Simulation summary

HexSH adsorbed on bare Mo(110), coverage 0.89 per nm², intact by r²SCAN+rVV10 (remark: at best metastable, as a reacted form is lower in r2SCAN+rVV10) → Q_Bader(adsorbate), net -0.29 e, Φ(with adsorbate) − Φ(without adsorbate) -1.22 eV
clean Ru(0001) surface, band of the symmetric Mo-O stretch of O bonded to Mo and Ru (one mode per cell) at the reacting site after the step MoO2Cl2 → MoO2Cl* + Cl*, 1.0 nm² cell by r²SCAN+rVV10 (remark: such values missed their lab check in r2SCAN+rVV10; the product may have lower forms) → harmonic normal-mode frequency 788 cm-1
fcc Rh Σ7 (321)[-111] symmetrical tilt boundary containing S, one solute atom per 0.81 nm² by r2SCAN meta-GGA (remark: only its sign was checked against measurements; a lower, rearranged form isn't counted; the host has moments that may be an artifact) → Rice-Wang change in work of separation per solute atom, solute at its most stable site on either fracture surface (negative if embrittling) -1.97 eV, change in work of separation per unit area (solute at its most stable site on either fracture surface) -0.39 J m⁻²
amorphous InGaZnO4 of low density (5.24 g/cm³), H atom (of a hydroxyl; nearest O at 0.972 and 2.24 Å; its O has Ga at 1.88 Å (which has 4 O), Zn at 2.17 Å (4 O)) at interstitial H (charge +1; as a hydroxyl; nearest metals Ga at 2.4 Å, Zn at 2.7 Å, Zn at 2.9 Å, Zn at 2.9 Å and Ga at 3.1 Å) by HSE06 on r²SCAN geometries (remark: such values missed their lab check, which had only other elements; a learned potential made the glass) → C_Q(²H) 0.281 MHz, quadrupole asymmetry parameter η 0.07
interstitial F in amorphous In-Ga-Zn oxide (In:Ga:Zn = 3:1:2), at a site where it rests at charge -1 as a fluoride ion, with F bonded to Zn at 2.02 Å, Zn at 2.07 Å, In at 2.31 Å, Fermi level at the conduction band minimum, against ½F2 by r2SCAN meta-GGA (remark: a learned potential made the glass; not checked against measurements; one site in one model) → defect formation energy, q = -1 -2.96 eV
fluorinated anatase TiO2(001), with 4.7 terminal F per nm², etch step HBr(g) → Br (on 1 Ti) + H (on 1 O) (HBr splitting its H-Br bond, starting over Ti and O), 1.28 nm² cell by RPBE//r²SCAN+rVV10 (remark: not checked against measurements; a higher saddle may lie on the way; the saddle covers only a later part of the step) → E(TS) − E(adsorbed state) 0.53 eV, energy of the transition state relative to the isolated reactants 0.62 eV, overall barrier height, max(Ej − Ei) for state j after state i 0.62 eV
gaseous B(SH)⁺, doublet, cation of: (sulfanyl)boron by ωB97X-D3(BJ) → harmonic normal-mode frequency no. 1 of 3 counted from the lowest 630 cm-1, harmonic normal-mode frequency no. 2 of 3 counted from the lowest 1023 cm-1, harmonic normal-mode frequency no. 3 of 3 counted from the lowest 2582 cm-1
zincblende SiC, substitutional Cd on the Si site, charge -2, no free-carrier scattering by r²SCAN + T-matrix and Boltzmann transport (remark: this method missed its lab check on dopants that give free carriers; the defect's scattering is probably a little low; may not be converged in the phonon mesh) → defect concentration giving ΔκL/κL,0 = −10% at room temperature 1.9e+18 cm⁻³, defect concentration giving ΔκL/κL,0 = −50% at room temperature 5.7e+19 cm⁻³
clean Si0.75Ge0.25(001)-2×1, band of the Si-Ge stretch of GeH3 bonded to Si (mixed with the motion of the slab's own bonds; one mode per cell) at the reacting site after the step GeH4(g) → GeH3* + H* (at the two atoms of one dimer (bare Si and bare Si)), 2.4 nm² cell by DFT (PBEsol) (remark: not checked against measurements; the product may have lower forms; rough, from few k-points) → per-cell infrared absorption intensity summed over x and y in the surface plane 0.1 km/mol
m-ZrO2 (001) slab in vacuum (P21/c, 3 cation layers), bare by r²SCAN+rVV10 (remark: not checked against measurements; it may have no barrier to the lower form; only metastable) → effective CN in cation plane 1, counted from the surface of higher vacuum energy 4.9, effective CN in cation plane 2, counted from the surface of higher vacuum energy 6.3, effective CN in cation plane 3, counted from the surface of higher vacuum energy 4.9
a Ga dangling bond (backed by three N) near the interface of SiO2 on the polar faces of GaN, 0.7 Å into the GaN from interface 1, the Ga face, (0001), of GaN against SiO2, total charge +1, reaction: Ga-H + H on an anion → bare Ga + H2 by HISS + transition-state theory with a kT/h prefactor (remark: one path at one site in one model; an end point may not be fully relaxed; not checked against measurements) → log10 of the ZPE-corrected forward rate constant in s⁻¹ at 125 °C 5.8, log10 of the ZPE-corrected forward rate constant in s⁻¹ at 400 °C 8.9
Ba-substituted polar orthorhombic Hf0.5Zr0.5O2 with Ba on 9.38% of cation sites and 4.69% of the O sites vacant to compensate it, stress-free, one quasi-random Zr15Hf14Ba3O61 cell, single domain, axis 1 the long one and 3 along the polarization as counted from fluorite by r²SCAN+rVV10 (remark: not checked against measurements; a more distorted form of the stress-free polar phase is lower) → elastic stiffness coefficient c11 (Voigt notation) 320 GPa, elastic stiffness coefficient c22 (Voigt notation) 288 GPa, elastic stiffness coefficient c33 (Voigt notation) 317 GPa, elastic stiffness coefficient c23 (Voigt notation) 103 GPa, elastic stiffness coefficient c13 (Voigt notation) 122 GPa, elastic stiffness coefficient c12 (Voigt notation) 134 GPa
gaseous AsH2(iPr), name: isopropylarsine by ωB97M-V//ωB97X-D3(BJ) → ionization energy without geometry relaxation 9.21 eV, adiabatic ionization energy 8.64 eV
a-SiO2 with a surface OH coverage of 4.1 per nm², reaction O-H* + Hf(NMe2)4 → O-Hf(NMe2)3* + HNMe2 (Hf(NMe2)4 = tetrakis(dimethylamido)hafnium) at a full inhibitor layer of acetic acid (bound by AcOH + OH* → C2H3O2* + H2O; 3.4 per nm²), less one molecule per cell,, 1.45 nm² cell, gas at 10 Pa by transition-state theory on optB88-vdW//r²SCAN+rVV10 (remark: not checked against measurements; from a constrained structure, not a true saddle; one patch of a glass that a learned potential made; the slab has a lower form; with estimated vibrations) → log10 of the net rate per site in s⁻¹ at 150 °C, ignoring competing reactions 4.1, log10 of the net rate per site in s⁻¹ at 250 °C, ignoring competing reactions 4.0, log10 of the net rate per site in s⁻¹ at 350 °C, ignoring competing reactions 3.3
Si(100) 2×1 with both atoms of every dimer bearing one H, etch step (*Ge)2(*GeH)SiF + HF(g) → (*Ge)2SiF2 + *GeH2 (HF breaking the Si-Ge dimer bond; Ge in place of three of the site's Si neighbours), 1.18 nm² cell by ωB97M-V//r²SCAN+rVV10 (remark: r2SCAN+rVV10 missed its lab check on barriers) → E(TS) − E(adsorbed state) 1.45 eV, energy of the transition state relative to the isolated reactants 1.16 eV, activation energy of the reverse reaction 2.64 eV
nickel silicide (NiSi) (space group Pnma), unsupported (010) film with a thickness of 0.67 nm, made, 4 atomic layers, with 3.5 N atoms/nm² adsorbed in an ordered layer on the top face by r2SCAN meta-GGA → z(N) − z(highest film atom) 0.39 angstrom, smallest N adatom–Si nearest-neighbour separation 1.73 angstrom, smallest N adatom–Ni nearest-neighbour separation 2.06 angstrom